Simulation summary

cubic NiAs$_2$ was studied in PBE, where its density of states within about 0.4 eV of the Fermi energy equals 0.286 states/eV per atom.

Within LDA (VWN), CuZnY$_2$ (space group Fm-3m, #225) (remark: doubtful) is found to have a density of states within about 0.4 eV of the Fermi energy of 0.861 states/eV per atom.

D022 Al$_3$Nb was studied in vdW-DF-cx, where its density of states within about 0.4 eV of the Fermi energy equals 0.157 states/eV per atom.

Within PBEsol, NiPtAl2 (space group P4/mmm) is found to have a density of states within about 0.4 eV of the Fermi energy of 0.426 states/eV per atom, a Voigt–Reuss–Hill shear modulus of 56.46 GPa, a Hill Young's modulus E$_H$ of 153.9 GPa, a highest phonon frequency at q = 0 for the cell used in the calculation of 378.4 cm-1, a ν$_{VRH}$ of 0.362 and a polycrystalline longitudinal sound velocity of 5.192 km s⁻¹.